Calculated properties

GaSb (F-43m) at a substitutional Ge doping level of 2.7×10²⁰ cm⁻³ (Sb-site dopant fraction x = 1.56%), periodic array of neutral dopants, at the undoped r2SCAN+rVV10 lattice, no spin-orbit coupling by DFT (r2SCAN) (remark: not checked against measurements) -> dopant scattering potential for holes (rms matrix element times cell volume, between states 0.45 Å⁻¹ apart and 0.22 eV from the band edge) 35 eV Å³
GaSb (F-43m) with Si on 6.25% of the Sb sites (1.1×10²¹ cm⁻³), periodic array of neutral dopants, at the undoped r2SCAN+rVV10 lattice, no spin-orbit coupling by LAK on r2SCAN geometries (remark: not checked against measurements) -> dopant scattering potential for holes (rms matrix element times cell volume, between states 0.73 Å⁻¹ apart and 0.32 eV from the band edge) 12 eV Å³
F-43m phase of GaSb with Mg-for-Ga substitution at 6.25% of the Ga positions (doping level 1.1×10²¹ cm⁻³), periodic array of neutral dopants, at the undoped r2SCAN+rVV10 lattice, no spin-orbit coupling by DFT (r2SCAN) (remark: not checked against measurements) -> dopant scattering potential for holes (rms matrix element times cell volume, between states 0.73 Å⁻¹ apart and 0.32 eV from the band edge) 63 eV Å³
heavily Zn-doped InAlP2 (P-4m2) with 3.12% substitution on the Al sublattice (3.4×10²⁰ cm⁻³), ordered alloy, periodic array of neutral dopants, at the undoped r2SCAN lattice, no spin-orbit coupling by LAK on r2SCAN geometries (remark: not checked against measurements) -> dopant scattering potential for holes (rms matrix element times cell volume, between states 0.48 Å⁻¹ apart and 0.17 eV from the band edge) 140 eV Å³